Simulation summary

crystal	space group	theory	theoretical VBM–CBM gap [eV]
Ba₄Ti₃O₁₀	Cmce, no. 64	HSE06	4.23
Hf₃Nb₄N₈	P6₃/mmc, no. 194	HSE06	0.17